Computed values

r2SCAN+rVV10 predicts that NiTeSe [P3m1] has an imaginary part of the dielectric constant due to interband transitions at 3 eV of 8.0 and an imaginary part of the dielectric constant due to interband transitions at 5 eV of 4.1.
r2SCAN predicts that IrAlSi [Pmn21] has an imaginary part of the dielectric constant due to interband transitions at 0.5 eV of 26, an imaginary part of the dielectric constant due to interband transitions at 0.75 eV of 11, an imaginary part of the dielectric constant due to interband transitions at 1 eV of 9.8, an imaginary part of the dielectric constant due to interband transitions at 1.25 eV of 14, an imaginary part of the dielectric constant due to interband transitions at 1.5 eV of 8.3 and an imaginary part of the dielectric constant due to interband transitions at 2 eV of 9.1.
r2SCAN+rVV10 predicts that 1T-palladium disulfide has an imaginary part of the dielectric constant due to interband transitions at 3 eV of 13 and an imaginary part of the dielectric constant due to interband transitions at 5 eV of 4.4.
r2SCAN gives Ti6In2H [Fm-3m] an imaginary part of the dielectric constant due to interband transitions at 0.5 eV of 89, an imaginary part of the dielectric constant due to interband transitions at 0.75 eV of 54, an imaginary part of the dielectric constant due to interband transitions at 1 eV of 37, an imaginary part of the dielectric constant due to interband transitions at 1.25 eV of 31, an imaginary part of the dielectric constant due to interband transitions at 1.5 eV of 26 and an imaginary part of the dielectric constant due to interband transitions at 2 eV of 20.